Within DFT-r2SCAN, the vacancy-fluorine pair (V_Si–F_O) in α-quartz silica (P3_221) (in its lowest form at each charge) (remark: not checked against measurements) is found to have a transition level above valence band (0/-1) of 2.75 eV.

Within r2SCAN+rVV10, polar orthorhombic (Pca21) HfO2 with Sc on 3.12% of the cation sites and H on 1.56% of the anion sites (stress-free, one quasi-random Hf31ScO63H cell) is found to have a mean Bader charge of Sc of 2.11 e, a mean Bader charge of Hf of 2.73 e, a mean Bader charge of O of -1.37 e and a mean Bader charge of H of -0.66 e.

the gas-phase dissociative electron attachment e⁻ + InCl3(OMe2) → InCl2(OMe2)⁻ + Cl was studied in PBE0-D3(BJ)//ωB97X-D3(BJ) (remark: not checked against measurements), where its thermochemical threshold energy at 0 K equals 1.11 eV.

gaseous ZrF4(NH3) (name: amminetetrafluorozirconium) was studied in ωB97M-V//ωB97X-D3(BJ) (remark: not checked against measurements), where its vertical ionization energy equals 12.95 eV and its adiabatic ionization energy (the cation is in loosely held pieces) equals 10.43 eV.

Within r2SCAN + one-dimensional multiphonon theory with HSE06 coupling, the iron-zinc pair (Fe_i–Zn_Si) in silicon (net spin 4 μB at charge 0 and 3 μB at charge -1) (remark: from an extrapolated curve; other routes probably dominate; such values missed their lab check badly, and real capture can be far faster) is found to have a direct multiphonon capture cross-section at 300 K (electron capture at charge 0) of 1.6e-16 cm² and a direct multiphonon capture cross-section at 300 K (hole capture at charge -1) of 2.2e-24 cm².

Within LAK on r2SCAN geometries, a Ga atom (bonded to 4 O; 3.91 Å from the defect) at an O vacancy (charge +2; the missing O was bonded to 3 In and 1 Ga; nearest metals In at 2.1 Å, Ga at 2.3 Å, In at 2.5 Å, In at 3.0 Å and Ga at 3.3 Å) in amorphous-phase InGaZnO4 (remark: such values missed their lab check; a learned potential made the glass; includes a lasting rearrangement of the glass) is found to have a quadrupole coupling C_Q of ⁷¹Ga of 19.3 MHz.

Within optB88-vdW//rev-vdW-DF2, the reaction Cu(hfac)* + H* → Cu* + Hhfac* on Al-terminated θ-CuAl2(001) (Hhfac: hexafluoroacetylacetone (enol), hfac: hexafluoroacetylacetonate) (remark: the same calculation in rev-vdW-DF2 missed its lab check; a lower path, on which other bonds change too, may exist) is found to have an activation barrier from the separately adsorbed reactants of 1.66 eV.

The reaction Mo(cht)(CO)3 → C10H7MoO3* + H* (by C-H scission; Mo(cht)(CO)3 = tricarbonyl(cycloheptatriene)molybdenum) on bare TiSi2 (C54) (001) (1.57 nm² cell) was studied in r2SCAN+rVV10 (remark: this method missed its lab check on barriers; a lower path may exist; a lower, reacted state exists; includes a rearrangement of the surface; other bonds change too; the adsorbed molecule has a nearly broken bond; the slab has a lower form), where its activation barrier (from the adsorbed state) equals 1.13 eV.

Within PBEsol on HSE06 geometries, the nitrogen-nitrogen pair (N_O–N_O) in monoclinic hafnium oxide (charge +3, spin 1/2, on the O site with 3 Hf at a mean 2.08 Å and the O site with 3 Hf at a mean 2.08 Å, about C1 symmetry, nucleus: O with 4 Hf at 2.09 to 2.35 Å, 2.71 Å from the atom with the most spin) is found to have an isotropic ¹⁷O hyperfine coupling a of -3.96 MHz, an axial ¹⁷O hyperfine coupling b (A∥ = a + 2b) of -1.73 MHz, a quadrupole coupling eQVzz/h of ¹⁷O of 0.65 MHz and a net spin on the atom (in its Voronoi cell) of 0.011 electrons.

Within optB88-vdW//rev-vdW-DF2, the reaction CH3CHCH* → CH3CCH* + H* on Si-terminated NbSi2(10-12) (remark: not checked against measurements) is found to have a reaction energy (each species adsorbed separately) of -0.08 eV.

Within harmonic transition-state theory on r2SCAN+rVV10//rev-vdW-DF2, ligand dissociation over Si-terminated NiSi2(111) (*Ni(CH3N(CH3)CH2CHN(CH3)CH3) → *Ni + *CH3N(CH3)CH2CHN(CH3)CH3) (remark: the same calculation in rev-vdW-DF2 missed its lab check on barriers; an earlier saddle may be higher) is found to have a log10 of the forward rate constant in s⁻¹ (200 °C) of 4.0, a log10 of the forward rate constant in s⁻¹ (300 °C) of 5.6, a log10 of the forward rate constant in s⁻¹ (400 °C) of 6.8 and a log10 of the backward rate constant in s⁻¹ (300 °C, per site at unit coverages) of 6.3.

The reaction O-H* + HfCl4 → O-HfCl3* + HCl at a full inhibitor layer of bis(dimethylamino)dimethylsilane (bound by SiMe2(NMe2)2 + H* → SiC4H12N* + C2H7N; 1.8 per nm²) on amorphous Al2O3 with 7.2 OH per nm² (1.11 nm² cell, gas at 10 Pa) was studied in transition-state theory on optB88-vdW//r2SCAN+rVV10 (remark: not checked against measurements; a lower path may exist; from a constrained structure, not a true saddle; one patch of a glass that a learned potential made; the separated products may be too high; the slab has a lower form; the top may be a constrained point on the way into the layer; with estimated vibrations), where its log10 of the net rate per site in s⁻¹, ignoring competing reactions (150 °C) equals 2.4, its log10 of the net rate per site in s⁻¹, ignoring competing reactions (250 °C) equals 2.1 and its log10 of the net rate per site in s⁻¹, ignoring competing reactions (350 °C) equals 1.8.

gaseous Cu(O2CH)2 (name: bis(formato)copper) was studied in binary-encounter-Bethe (BEB) theory on Hartree-Fock orbitals with an ωB97M-V threshold (remark: not checked against measurements; its ionization threshold is unsure; Hartree-Fock's electronic state may differ from DFT's), where its peak total electron-impact ionization cross section equals 11.1 Å² and its electron energy at the peak of the ionization cross section equals 104 eV.

the transition state in the aqueous cleavage of the Ge-H bond of GeH2(GeH3)-H (a cluster model of germanium) by F⁻ (3 further explicit waters, etchant at 1 mol/L, direct path with no adduct; at this point: Ge-F forms, Ge-H breaks and H transfer) was studied in B3LYP-D4/C-PCM, where its Ge-H distance (bond to the leaving group) equals 2.088 Å, its magnitude of the imaginary frequency equals 585 cm-1, its Ge-F distance (forming bond) equals 1.894 Å and its angle between the forming bond and the bond to the leaving group equals 176 degrees.

W-covered tetragonal WSi2(112) surface with Si termination (atomic W adlayer) (1.24 nm² cell) was studied in optB88-vdW//rev-vdW-DF2 (remark: not checked against measurements), where its mean formation energy per adsorbate (0.8 per nm², against W(s)) equals 1.44 eV, its mean formation energy per adsorbate (17.7 per nm², against W(s)) equals 0.87 eV and its mean formation energy per adsorbate (19.3 per nm², against W(s)) equals 0.93 eV.

One impact of a neutral 4 eV Xe atom on bare Pt(111) (incident at 45° from the normal, on a line that passes 0.88 Å from Pt at the top and 1.29 Å from Pt at the top, slab at 0 K, depths below the host's highest atom, negative above it) was studied in r2SCAN molecular dynamics (remark: one trajectory, not a mean), where its gain in potential energy (at 401.2 fs) equals 0.72 eV.

a Si dangling bond (backed by two Si and one Ge) with added H near the interface of HfO2/SiO2 on Si0.75Ge0.25(001) strained to Si (0.5 Å into the Si0.75Ge0.25 from interface 1, the upper (001) face of Si0.75Ge0.25 against SiO2) was studied in DFT-r2SCAN (remark: one site in one model; a lower structure may be missing; the same calculation in HSE06 missed its lab check), where its binding energy (positive if bound) relative to a free H atom (charge 0 before and after) equals 3.47 eV, its binding energy (positive if bound) relative to a free H atom (Fermi level at the VBM of Si0.75Ge0.25) equals 3.47 eV, its binding energy (positive if bound) relative to a free H atom (Fermi level at mid-gap of Si0.75Ge0.25) equals 3.47 eV and its binding energy (positive if bound) relative to a free H atom (Fermi level at the CBM of Si0.75Ge0.25) equals 3.24 eV.

the gas-phase abstraction Pt(CH3)3Cp + OH → Pt(CH2)(CH3)2Cp + H2O was studied in r2SCAN-D4//ωB97X-D3(BJ) (remark: the same calculation in ωB97M-V missed its lab check on transition metals' reaction enthalpies), where its reaction enthalpy at 298 K equals -83.0 kJ/mol.

Within DFT-HSE06, Si on Hf's site in a stack of orthorhombic Hf0.5Zr0.5O2 between TiN(111) electrodes with 5.6 more O per nm² (2.0 Å from the electrode's outer plane at interface 1, at a site bonded to 7 O, 6.3×10¹³ per cm²) (remark: one site in one model; the defect moves or rebonds away from this site; run without spin) is found to have a number of Bader electrons that the electrode gains from the defect of -0.65 and a Bader charge of the Si atom of 0.81 e.

Within r2SCAN ΔSCF on r2SCAN+rVV10 geometries, an O atom (in MoO2; bonded to Mo, and to Ru of the surface) of the adsorbed product of the step MoO2Cl* → MoO2* + Cl* (earlier: MoO2Cl2 dissociates at its bond to Cl) on bare (0001)-oriented ruthenium surface (coverage 0.99 per nm²) (remark: its lab check passed, but had no case like this; the product may have lower forms) is found to have a core-level O 1s binding energy (from the Fermi level, calibrated to one measured line) of 529.42 eV.

Within DFT-r2SCAN, the γ-line for a rigid shift of 1/2[1-10] on the (110) plane of aluminum phosphide (F-43m) is found to have a slip vector length of 3.874 Å.

Within B2GP-PLYP-D3(BJ)//ωB97X-D3(BJ), the gas-phase dissociation RuCpH → RuCp + H (remark: not checked against measurements) is found to have a bond dissociation energy at 0 K of 3.17 eV.

A lanthanum substitutional (La_W) in tungsten (Im-3m) was studied in DFT-r2SCAN, where its relaxation volume (216-site supercell) equals 7.7 Å³, its distance from the defect atom to the nearest W atom equals 2.79 Å and its Bader charge of the La defect atom equals 0.41 e.

Within DFT-r2SCAN, a fluorine-on-oxygen substitution (F_O) in alpha-gallium oxide is found to have a Bader charge of the F atom (defect charge +1) of -0.81 e.